With r²SCAN, we obtain for intermetallic Ca4PdAgAu2 [R-3m] an unscreened Drude plasma energy of 5.73 eV, a lowest of the three principal unscreened plasma energies of 5.59 eV, a position of the lowest plasmon resonance of 7.33 eV, a quasi-static Q_LSPR (−ε_1/ε_2) at 633 nm of 0.81, an opaque-surface solar absorptance α_sol of 32 % and a T_lum (film thickness 10 nm) of 43 %.
With r²SCAN, we obtain for TaNb14Rh [Cmmm] a Drude plasma frequency of 5.82 eV, a r.m.s. Fermi speed of 4.44 ×10⁵ m/s, a figure of merit ρ_0λ of 7.02 ×10⁻¹⁶ Ω m², a minimum plasma energy ħω_p of 4.98 eV, a largest principal plasma frequency of 6.84 eV and a product of resistivity and electron mean free path along the most favourable axis of 5.10 ×10⁻¹⁶ Ω m².
Calculations on intermetallic Mg8RhBi2 [C2/m] with r²SCAN yield a volume per atom of 23.0 Å³ per atom.
Calculations on Cd3BeO4 (cadmium beryllium oxide) [Pmn21] with r²SCAN yield an energy separation ΔE to the next valence band of 0.02 eV.
With r²SCAN, we obtain for Y3Ag2Si4 (yttrium silver silicide) [C2/m] an unscreened Drude plasma energy of 3.37 eV, a lowest of the three principal unscreened plasma energies of 2.66 eV, a position of the lowest plasmon resonance of 14.73 eV, an opaque-surface solar absorptance α_sol of 48 %, a T_lum (film thickness 10 nm) of 27 % and a hyperbolic spectral bandwidth Δ(ħω) of 0.00 eV.
With r²SCAN, we obtain for La3Ni4Al4 [I-43m] a μ_0M_s of 0.070 T and a spin polarisation at the Fermi level of 71 %.
With r²SCAN+rVV10, we obtain for NaIn(IO3)4 [P21/c] a volume per atom of 14.8 Å³ per atom.
With r²SCAN, we obtain for Y2HfSe5 [Pnma] a V_zz at the Y nucleus of 3.21 ×10²¹ V/m², an EFG asymmetry (Y) of 0.87, a V_zz at the Hf nucleus of -8.77 ×10²¹ V/m², an EFG asymmetry (Hf) of 0.94, a magnitude of C_Q(Hf) of 715 MHz and a highest pure quadrupole resonance frequency of hafnium of 139 MHz.
Calculations on intermetallic Zr3Fe2Ga4 [C2/m] with r²SCAN yield a (ρλ)_max (worst transport axis) of 36.8 ×10⁻¹⁶ Ω m².
With r²SCAN, we obtain for Mn2NiAuN (manganese nickel gold nitride) [P4/mmm] a (ρλ)_max (worst transport axis) of 42.3 ×10⁻¹⁶ Ω m².
With r²SCAN+rVV10, we obtain for C6H14N8O4S2 [C2/c] a convex hull distance ΔE_hull of 60 meV per atom, an E_coh of 4.42 eV per atom and a ρ_calc of 1.67 g/cc.
With r²SCAN, we obtain for intermetallic ScMgRhAu [F-43m] an imaginary part of the dielectric constant due to interband transitions at 3 eV of 11 and an imaginary part of the dielectric constant due to interband transitions at 5 eV of 6.6.
Calculations on CuGe2Te4 [P-42m] with r²SCAN+rVV10 yield a R at λ = 450 nm of 35 %, a R at λ = 550 nm of 38 %, a R at λ = 633 nm of 42 % and a R at λ = 650 nm of 41 %.
With r²SCAN+U, we obtain for BaCuCrF7 [Cc] a V_zz at the Ba nucleus of -7.54 ×10²¹ V/m², an EFG asymmetry (Ba) of 0.41, a magnitude of C_Q(Ba) of 43.0 MHz, a highest pure quadrupole resonance frequency of barium of 22.1 MHz, a V_zz at the Cu nucleus of 27.4 ×10²¹ V/m² and an EFG asymmetry (Cu) of 0.10.
With r²SCAN, we obtain for intermetallic Co3Rh2 [C2/m] a small-sphere absorption in water over the 400–700 nm range of 11 μm²/μm³ and a small-sphere absorption in water over the 700–1350 nm range of 3.5 μm²/μm³.
Calculations on Ba2HfMoO6 (barium hafnium molybdenum oxide) [I4/mmm] with r²SCAN+U yield a convex hull distance ΔE_hull of 7 meV per atom, a ρ_calc of 7.59 g/cc and an energy of formation including the spin-orbit interaction of -3.183 eV per atom.
Calculations on intermetallic Ni2Rh5 [I4/mmm] with r²SCAN (remark: metallic, and in good metals electrons carry most of the heat) yield a Pugh ratio (K/G) of 1.82, a speed of sound (longitudinal) of 6.13 km/s, a transverse speed of sound of 3.45 km/s, a Debye-averaged speed of sound of 3.84 km/s, a T_Debye of 487 K and a κ_L,min of 1.3 W m-1 K-1.
With r²SCAN shifted to the HSE06 gap, we obtain for BaPuO4 (barium plutonium oxide) [Pbcm] a theoretical absorption onset relative to the band gap of 0.03 eV, a direct-transition absorption onset at α = 10 × 10⁴ cm⁻¹ of 2.58 eV, a coefficient of direct absorption for 589 nm light of 0.00 per μm and a η_max of an ideal 0.5 μm thick solar cell (direct transitions only) of 12.1 %.
Calculations on GaC3NH12 [R3m] with HSE yield a theoretical E_g (direct) of 6.97 eV and a theoretical band-gap energy (incl. SOC) of 6.87 eV.
Calculations on intermetallic Ra3In2Bi4 [C2/m] with r²SCAN+rVV10 yield a density of states at the Fermi energy including spin-orbit interaction of 0.12 per eV per atom.
Calculations on Rh2FeGa [P4/mmm] with r²SCAN yield a mean Bader effective charge Q_B of Rh of -0.67 e, a mean Bader effective charge Q_B of Fe of 0.73 e and a mean Bader effective charge Q_B of Ga of 0.61 e.
With r²SCAN, we obtain for intermetallic Ca2Pt7 [R-3m] a density of states at the Fermi energy including spin-orbit interaction of 0.46 per eV per atom and an E_coh with spin-orbit coupling of 5.19 eV per atom.
Calculations on CaPt8P2 (calcium platinum phosphide) [C2/m] with r²SCAN yield an electron occupation of the 5d subshell per platinum atom of 9.0, a Pt 5d-band center vs. E_F (occupied states) of -3.54 eV, an electron occupation of the 3p subshell per phosphorus atom of 3.4 and a P 3p-band center vs. E_F (occupied states) of -6.18 eV.
Calculations on RbCu2MnCl8 (rubidium copper manganese chloride) [P-1] with HSE yield a maximum absolute local magnetic moment on Mn (atomic-sphere integration) of 3.73 Bohr magnetons, a maximum absolute local magnetic moment on Cu (atomic-sphere integration) of 0.68 Bohr magnetons and a maximum absolute local magnetic moment on Cl (atomic-sphere integration) of 0.14 Bohr magnetons.